Simulation summary

We ran HISS on an N vacancy with added F near the interface of Al2O3 on GaN(0001) (1.5 Å into the GaN from interface 1, the Ga face, (0001), of GaN against Al2O3) (remark: one site in one model; the same calculation in HSE06 missed its lab check) and found that its transition level above valence band of GaN (+2/0) is 2.67 eV. When interstitial hydrogen close to the interface between SiO$_2$ and GaN(1$\bar{1}$00) (5.7 Å into the GaN from interface 1, bonded to 1 Ga + 1 N at charge +1, bonded to 3 Ga at charge -1) is calculated with TASK (remark: one site in one model; a metastable level in HSE06; the H stays a proton, with its electrons on the stack's own atoms; the same calculation in HSE06 missed its lab check), the transition level above valence band of GaN (+1/0) is 3.04 eV and the transition level above valence band of GaN (0/-1) is 1.65 eV. When near-interface V_N, Si$_3$N$_4$ on the polar faces of GaN (3.7 Å into the amorphous Si3N4 from interface 1, the Ga face, (0001), of GaN against Si3N4, at a site bonded to 3 Si) is calculated with HISS (remark: one site in one model; a metastable level in HSE06; the defect moves or rebonds away from this site; includes a wider rearrangement of the stack; not converged with the cell's size; the same calculation in HSE06 missed its lab check), the transition level above valence band of GaN (+1/0) is 3.36 eV and the transition level above valence band of GaN (0/-1) is 2.61 eV. We ran TASK on a single nitrogen vacancy near the interface of fully strained Al$_{0.25}$Ga$_{0.75}$N on (0001)-oriented GaN (4.1 Å into the Al0.25Ga0.75N from interface 2, the N face, (000-1), of GaN against Al0.25Ga0.75N, at a site bonded to 1 Al + 3 Ga) (remark: one site in one model; one charge is only metastable; the same calculation in HSE06 missed its lab check) and found that its transition level above valence band of GaN (+3/+2) is -0.03 eV, its transition level above valence band of GaN (+3/+1) is -0.12 eV and its transition level above valence band of GaN (+2/+1) is -0.21 eV.